DFT results

[DFT (PBE)] Ba3ZrTi2O9 (P-3m1) (remark: doubtful: it includes the strain energy of another functional's geometry): formation energy from the elements = -3.13 eV/atom
[TPSS] GeHfNi (No. 129) (remark: doubtful: it includes the strain energy of another functional's geometry): formation energy from the elements = -0.74 eV/atom
[DFT (LDA)] As₇GaIn₆ (No. 160): formation energy from the elements = -0.22 eV/atom
[DFT (PBE)] O₅SeSn (No. 62): formation energy from the elements = -0.81 eV/atom